Calculated properties

compound & system & functional & remark & ⁶⁷Zn NQCC (C_Q) [MHz] \\
\hline
am-InGaZnO₄ & Zn atom (bonded to 4 O; 3.84 Å from the defect) at interstitial H (charge +1; as a hydroxyl; nearest metals Zn at 2.5 Å, Zn at 2.5 Å, In at 2.6 Å, Zn at 2.7 Å and Ga at 3.1 Å) & HSE06 on r²SCAN geometries & such values missed their lab check; a learned potential made the glass; includes a lasting rearrangement of the glass & 23.0 \\